First-principles data

We ran r²SCAN+U on Y2CoPdO6 [P21/c] and found that its field gradient Vzz (Y) is -8.14 ×10²¹ V/m², its field gradient's asymmetry (Y) is 0.43, its field gradient Vzz (Co) is 9.35 ×10²¹ V/m², its field gradient's asymmetry (Co) is 0.64, its quadrupole coupling size (Co) is 95.0 MHz and its highest NQR line (Co) is 19.5 MHz. We ran r²SCAN+rVV10 on Sr8P5Br [I-4] and found that its field gradient Vzz (Br) is 1.40 ×10²¹ V/m², its field gradient's asymmetry (Br) is 0.00, its quadrupole coupling size (Br) is 10.5 MHz and its highest NQR line (Br) is 5.23 MHz. When MgAg4Al2 [R-3m] is calculated with r2SCAN, the field gradient Vzz (Mg) is -0.74 ×10²¹ V/m², the field gradient's asymmetry (Mg) is 0.00, the quadrupole coupling size (Mg) is 3.56 MHz, the highest NQR line (Mg) is 1.07 MHz, the field gradient Vzz (Al) is 1.17 ×10²¹ V/m² and the field gradient's asymmetry (Al) is 0.00. When Sc2Ti4Al3C3 [C2/c] is calculated with r2SCAN, the field gradient Vzz (Sc) is 2.49 ×10²¹ V/m², the field gradient's asymmetry (Sc) is 0.15, the quadrupole coupling size (Sc) is 13.3 MHz and the highest NQR line (Sc) is 2.84 MHz. When InRh2Te3 [P-3m1] is calculated with r2SCAN, the field gradient Vzz (In) is -2.73 ×10²¹ V/m², the field gradient's asymmetry (In) is 0.00, the quadrupole coupling size (In) is 50.9 MHz, the highest NQR line (In) is 8.49 MHz, the field gradient Vzz (Te) is 7.43 ×10²¹ V/m² and the field gradient's asymmetry (Te) is 0.72. When C3H9B3Cl9N3Si3 [R3c] is calculated with r²SCAN+rVV10, the field gradient Vzz (C) is -1.20 ×10²¹ V/m², the field gradient's asymmetry (C) is 0.16, the field gradient Vzz (N) is 3.53 ×10²¹ V/m², the field gradient's asymmetry (N) is 0.50, the quadrupole coupling size (N) is 1.75 MHz and the highest NQR line (N) is 1.53 MHz. We ran r²SCAN+rVV10 on Cs3Tl2Br5Cl2 [I4/mmm] and found that its field gradient Vzz (Tl) is 1.22 ×10²¹ V/m², its field gradient's asymmetry (Tl) is 0.00, its field gradient Vzz (Cl) is 6.99 ×10²¹ V/m², its field gradient's asymmetry (Cl) is 0.00, its quadrupole coupling size (Cl) is 13.8 MHz and its highest NQR line (Cl) is 6.90 MHz. When KCeGeS4 [P21] is calculated with r²SCAN+rVV10, the field gradient Vzz (K) is 0.83 ×10²¹ V/m², the field gradient's asymmetry (K) is 0.23, the quadrupole coupling size (K) is 1.21 MHz, the highest NQR line (K) is 0.611 MHz, the field gradient Vzz (Ge) is -2.81 ×10²¹ V/m² and the field gradient's asymmetry (Ge) is 0.56. When LiAuO2 [I4122] is calculated with r2SCAN, the field gradient Vzz (Li) is 0.38 ×10²¹ V/m², the field gradient's asymmetry (Li) is 0.05, the quadrupole coupling size (Li) is 0.366 MHz, the highest NQR line (Li) is 0.183 MHz, the field gradient Vzz (O) is -14.5 ×10²¹ V/m² and the field gradient's asymmetry (O) is 0.75. When Sr2YAu2 [P4/mbm] is calculated with r2SCAN, the field gradient Vzz (Sr) is -4.34 ×10²¹ V/m², the field gradient's asymmetry (Sr) is 0.07, the quadrupole coupling size (Sr) is 32.0 MHz, the highest NQR line (Sr) is 5.33 MHz, the field gradient Vzz (Y) is 4.20 ×10²¹ V/m² and the field gradient's asymmetry (Y) is 0.00. When CuMgPtO4 [Imma] is calculated with r²SCAN+U, the field gradient Vzz (Cu) is -14.8 ×10²¹ V/m², the field gradient's asymmetry (Cu) is 0.09, the quadrupole coupling size (Cu) is 78.5 MHz, the highest NQR line (Cu) is 39.3 MHz, the field gradient Vzz (Mg) is 0.31 ×10²¹ V/m² and the field gradient's asymmetry (Mg) is 0.79. When RbPu3O9 [P-1] is calculated with r²SCAN+U, the field gradient Vzz (Rb) is 2.70 ×10²¹ V/m², the field gradient's asymmetry (Rb) is 0.26, the quadrupole coupling size (Rb) is 8.70 MHz and the highest NQR line (Rb) is 4.40 MHz. When YNi3As2 [P-3m1] is calculated with r2SCAN, the field gradient Vzz (Y) is -1.05 ×10²¹ V/m², the field gradient's asymmetry (Y) is 0.00, the field gradient Vzz (As) is 1.02 ×10²¹ V/m², the field gradient's asymmetry (As) is 0.00, the quadrupole coupling size (As) is 7.64 MHz and the highest NQR line (As) is 3.82 MHz. When La2CuIn3 [Pmm2] is calculated with r2SCAN, the field gradient Vzz (Cu) is 7.08 ×10²¹ V/m², the field gradient's asymmetry (Cu) is 0.16, the quadrupole coupling size (Cu) is 37.7 MHz and the highest NQR line (Cu) is 18.9 MHz. When LaRhPdIn [P-6m2] is calculated with r2SCAN, the field gradient Vzz (Rh) is 2.38 ×10²¹ V/m², the field gradient's asymmetry (Rh) is 0.00, the field gradient Vzz (Pd) is 2.15 ×10²¹ V/m², the field gradient's asymmetry (Pd) is 0.00, the quadrupole coupling size (Pd) is 34.4 MHz and the highest NQR line (Pd) is 10.3 MHz. When Hf2ZrSn [P4/mmm] is calculated with r2SCAN, the field gradient Vzz (Hf) is -23.3 ×10²¹ V/m², the field gradient's asymmetry (Hf) is 0.12, the quadrupole coupling size (Hf) is 1900 MHz, the highest NQR line (Hf) is 406 MHz, the field gradient Vzz (Zr) is -8.16 ×10²¹ V/m² and the field gradient's asymmetry (Zr) is 0.00. When CsLiSrCl4 [P21/m] is calculated with r²SCAN+rVV10, the field gradient Vzz (Cs) is -5.35 ×10²¹ V/m², the field gradient's asymmetry (Cs) is 0.78, the quadrupole coupling size (Cs) is 0.443 MHz, the highest NQR line (Cs) is 0.089 MHz, the field gradient Vzz (Li) is -0.036 ×10²¹ V/m² and the field gradient's asymmetry (Li) is 0.22. We ran r²SCAN+rVV10 on Cs2Rb3Br3F2 [I4/mmm] and found that its field gradient Vzz (Cs) is 8.51 ×10²¹ V/m², its field gradient's asymmetry (Cs) is 0.00, its quadrupole coupling size (Cs) is 0.706 MHz, its highest NQR line (Cs) is 0.151 MHz, its field gradient Vzz (F) is 0.029 ×10²¹ V/m² and its field gradient's asymmetry (F) is 0.00. When KTi(SO4)2·H2O [P21/m] is calculated with r²SCAN+U, the field gradient Vzz (K) is -1.36 ×10²¹ V/m², the field gradient's asymmetry (K) is 0.10, the quadrupole coupling size (K) is 1.98 MHz, the highest NQR line (K) is 0.991 MHz, the field gradient Vzz (Ti) is 7.53 ×10²¹ V/m² and the field gradient's asymmetry (Ti) is 0.80. We ran r2SCAN on CeYGa3 [Cmcm] and found that its field gradient Vzz (Y) is 1.93 ×10²¹ V/m² and its field gradient's asymmetry (Y) is 0.69. When PbCrSbO6 [P-31c] is calculated with r²SCAN+U, the field gradient Vzz (Sb) is 4.37 ×10²¹ V/m², the field gradient's asymmetry (Sb) is 0.01, the quadrupole coupling size (Sb) is 57.4 MHz, the highest NQR line (Sb) is 17.2 MHz, the field gradient Vzz (O) is -11.0 ×10²¹ V/m² and the field gradient's asymmetry (O) is 0.73. When ScMgAu2Zn2 [P-3m1] is calculated with r2SCAN, the field gradient Vzz (Sc) is -1.54 ×10²¹ V/m², the field gradient's asymmetry (Sc) is 0.00, the quadrupole coupling size (Sc) is 8.19 MHz, the highest NQR line (Sc) is 1.75 MHz, the field gradient Vzz (Mg) is -0.77 ×10²¹ V/m² and the field gradient's asymmetry (Mg) is 0.00. We ran r²SCAN+rVV10 on GaTeS3 [P21/c] and found that its field gradient Vzz (Ga) is 3.16 ×10²¹ V/m², its field gradient's asymmetry (Ga) is 0.53, its quadrupole coupling size (Ga) is 13.0 MHz, its highest NQR line (Ga) is 6.82 MHz, its field gradient Vzz (Te) is -32.5 ×10²¹ V/m² and its field gradient's asymmetry (Te) is 0.75. When Y2Pd3ZnAl4 [P-4m2] is calculated with r2SCAN, the field gradient Vzz (Y) is 4.12 ×10²¹ V/m², the field gradient's asymmetry (Y) is 0.20, the field gradient Vzz (Zn) is -1.91 ×10²¹ V/m², the field gradient's asymmetry (Zn) is 0.00, the quadrupole coupling size (Zn) is 5.62 MHz and the highest NQR line (Zn) is 1.69 MHz. We ran r2SCAN on Na3TcN3 [P21/c] and found that its field gradient Vzz (Tc) is -8.87 ×10²¹ V/m², its field gradient's asymmetry (Tc) is 0.72, its quadrupole coupling size (Tc) is 27.7 MHz and its highest NQR line (Tc) is 4.41 MHz. We ran r²SCAN+U on Na2Li2MoO4 [P-1] and found that its field gradient Vzz (Na) is 1.91 ×10²¹ V/m², its field gradient's asymmetry (Na) is 0.27, its quadrupole coupling size (Na) is 4.80 MHz, its highest NQR line (Na) is 2.43 MHz, its field gradient Vzz (Li) is 0.121 ×10²¹ V/m² and its field gradient's asymmetry (Li) is 0.77. When La2YSn2 [P4/mbm] is calculated with r2SCAN, the field gradient Vzz (La) is 6.68 ×10²¹ V/m², the field gradient's asymmetry (La) is 0.16, the quadrupole coupling size (La) is 33.3 MHz, the highest NQR line (La) is 7.11 MHz, the field gradient Vzz (Y) is 5.66 ×10²¹ V/m² and the field gradient's asymmetry (Y) is 0.00. We ran r²SCAN+rVV10 on Ba(SCN)Cl·H2O [Pnma] and found that its field gradient Vzz (O) is -15.1 ×10²¹ V/m², its field gradient's asymmetry (O) is 0.74, its quadrupole coupling size (O) is 9.38 MHz, its highest NQR line (O) is 2.59 MHz, its field gradient Vzz (N) is -4.43 ×10²¹ V/m² and its field gradient's asymmetry (N) is 0.06. When ScCr2Al4 [I4/mmm] is calculated with r2SCAN, the field gradient Vzz (Sc) is 1.20 ×10²¹ V/m², the field gradient's asymmetry (Sc) is 0.00, the quadrupole coupling size (Sc) is 6.36 MHz, the highest NQR line (Sc) is 1.36 MHz, the field gradient Vzz (Cr) is -2.88 ×10²¹ V/m² and the field gradient's asymmetry (Cr) is 0.00. When Hf6TaSn [Pm-3] is calculated with r2SCAN, the field gradient Vzz (Hf) is -27.9 ×10²¹ V/m², the field gradient's asymmetry (Hf) is 0.61, the quadrupole coupling size (Hf) is 2273 MHz, the highest NQR line (Hf) is 468 MHz, the field gradient Vzz (Ta) is 0.00 ×10²¹ V/m² and the field gradient Vzz (Sn) is 0.00 ×10²¹ V/m². We ran r²SCAN+rVV10 on NH4AgMoSe4 [P1] and found that its field gradient Vzz (N) is 0.44 ×10²¹ V/m², its field gradient's asymmetry (N) is 0.97, its quadrupole coupling size (N) is 0.219 MHz and its highest NQR line (N) is 0.217 MHz. We ran r²SCAN+rVV10 on Ag5InTe6 [C2/m] and found that its field gradient Vzz (In) is 8.18 ×10²¹ V/m², its field gradient's asymmetry (In) is 0.01, its quadrupole coupling size (In) is 153 MHz and its highest NQR line (In) is 25.5 MHz.